Co$_{2}$GePdSi$_{2}$ (P4/mmm) by MS-PBEl -> net magnetization 0.26 μB/atom